DFT results

Measurements on WSe2 (P63/mmc) find a band gap of 1.2 eV (n-type). At the GLLB-SC level, 2H-WSe2 in P63/mmc (-2% biaxial strain in the (0001) plane) shows a computed electronic band gap of 1.35 eV.
Measurements on Al0.5In0.5P (alloy, F-43m) find a smallest direct gap of 2.61 eV (film, 6e+17 carriers per cm³, p-type cladding layer in laser structure, photoreflectance). At the HSE06@PBE level, InAlP$_2$ in #156 (-0.5% biaxial strain in the (0001) plane) shows a computed lowest direct band-gap energy E$_{dir}$ of 2.048 eV.
According to DFT (PBEsol), In2GaAlP4 in P-4m2 (+1% biaxial strain in the (001) plane) has a volume of 22.9 Å³ per atom.
According to MACE-MPA-0 (machine-learned potential), CdZn$_4$S$_5$ in #160 (+1.2% biaxial strain in the (10-10) plane) has a ΔE vs. the undeformed cell of 2.165 meV atom⁻¹ and a mean in-plane stress (negative in compression) of 1.343 GPa.
At the PET-MAD-S 1.6 (machine-learned potential) level, HfWO$_5$ in #107 shows a volume of 19.1 Å³ per atom.
At the DFT (PBE) level, Li$_2$MgBi in #123 shows a lowest optical-branch frequency at the BZ center (negative for an imaginary mode) of 116.0 cm-1.
At the DFT (PBEsol) level, a 2D form of HfTiS$_2$Se$_2$ (+1.6% biaxial strain in its plane) shows an E$_{vac}$ − E$_{VBM}$ of 5.55 eV.
At the r2SCAN meta-GGA level, Au$_3$Ag$_3$Sn$_2$ in #25 shows a near-Fermi-level density of states (DOS, window half-width ≈ 0.2 eV) of 0.256 states/eV per atom.